First-principles data

formula; symmetry; functional; result
CuAg3F6; P2_1/c; r²SCAN+U; "mean atoms-in-molecules (AIM) charge on Ag 0.95 e; mean atoms-in-molecules (AIM) charge on Cu 1.44 e; mean atoms-in-molecules (AIM) charge on F -0.72 e"
PtPd2Ni; P4mm; DFT-r2SCAN; "n(Ni 3d) per atom summed over filled states 8.7; centroid of the occupied Ni 3d PDOS (EF = 0) -2.27 eV; n(Pd 4d) per atom summed over filled states 9.3; centroid of the occupied Pd 4d PDOS (EF = 0) -2.73 eV; n(Pt 5d) per atom summed over filled states 9.0; centroid of the occupied Pt 5d PDOS (EF = 0) -3.47 eV"
Rb3ErP2O8; P-3m1; DFT-r2SCAN; "electric field gradient Vzz at P -2.45 ×10²¹ V/m²; EFG asymmetry parameter η at the P site 0.00"
WCr4Ga; F-43m; DFT-r2SCAN; "n(Ga 4p) per atom summed over filled states 2.4; centroid of the occupied Ga 4p PDOS (EF = 0) -4.05 eV"